DFT results

1. trigonal Ir-Cu-Al compound IrCuAl<sub>3</sub> (P3m1): DFT-r2SCAN ρ 7.36 g cm⁻³, E<sub>compound</sub> − E<sub>competing</sub> phases -18 meV per atom, cohesive energy of the solid 5.02 eV/atom, density of states at the Fermi level 0.19 per eV per atom
2. orthorhombic YMgB<sub>4</sub> (yttrium magnesium boride) (Cmmm): DFT-r2SCAN ρ 4.01 g cm⁻³, E<sub>compound</sub> − E<sub>competing</sub> phases 87 meV per atom, cohesive energy of the solid 5.56 eV/atom, density of states at the Fermi level 0.13 per eV per atom
3. rhombohedral Bi<sub>3</sub>Po<sub>2</sub>Te<sub>2</sub> (R-3m): r2SCAN+rVV10 ρ 8.66 g cm⁻³, E<sub>compound</sub> − E<sub>competing</sub> phases 78 meV per atom, cohesive energy of the solid 2.63 eV/atom, density of states at the Fermi level 0.49 per eV per atom
4. CuCoO2 (C2/m): r2SCAN+U ρ 6.48 g cm⁻³, E<sub>compound</sub> − E<sub>competing</sub> phases 47 meV per atom
5. tetragonal TiVO<sub>4</sub> (titanium vanadium oxide) (P-42<sub>1</sub>m): r2SCAN+U ρ 4.45 g cm⁻³, E<sub>compound</sub> − E<sub>competing</sub> phases 20 meV per atom
6. orthorhombic CaYHf<sub>2</sub>N<sub>4</sub> (calcium yttrium hafnium nitride) (Imma): DFT-r2SCAN ρ 8.77 g cm⁻³, E<sub>compound</sub> − E<sub>competing</sub> phases -3 meV per atom, density of states at the Fermi level 0.14 per eV per atom
7. rhombohedral Ti<sub>3</sub>Sn<sub>2</sub>O<sub>8</sub> (titanium tin oxide) (R-3m): DFT-r2SCAN ρ 4.06 g cm⁻³, cohesive energy of the solid 6.00 eV/atom
8. orthorhombic ScNb<sub>2</sub>GeC (Cmcm): DFT-PBEsol ρ 6.96 g cm⁻³, E<sub>compound</sub> − E<sub>competing</sub> phases 58 meV per atom, density of states at the Fermi level 0.46 per eV per atom
9. RbBa3O2 (Pmmn): DFT-r2SCAN ρ 2.94 g cm⁻³, E<sub>compound</sub> − E<sub>competing</sub> phases 77 meV per atom, cohesive energy of the solid 3.86 eV/atom, density of states at the Fermi level 0.55 per eV per atom
10. cubic ZnHf<sub>4</sub>S<sub>8</sub> (zinc hafnium sulfide) (F-43m): r2SCAN+rVV10 ρ 6.28 g cm⁻³, E<sub>compound</sub> − E<sub>competing</sub> phases 9 meV per atom, cohesive energy of the solid 5.74 eV/atom, density of states at the Fermi level 0.37 per eV per atom
11. trigonal BSb<sub>3</sub>N (P321): DFT-r2SCAN ρ 5.64 g cm⁻³, E<sub>compound</sub> − E<sub>competing</sub> phases 23 meV per atom, cohesive energy of the solid 4.25 eV/atom, density of states at the Fermi level 0.21 per eV per atom
12. Re14RuOs (P-6m2): DFT-r2SCAN ρ 20.65 g cm⁻³, E<sub>compound</sub> − E<sub>competing</sub> phases 1 meV per atom, cohesive energy of the solid 7.53 eV/atom, density of states at the Fermi level 0.76 per eV per atom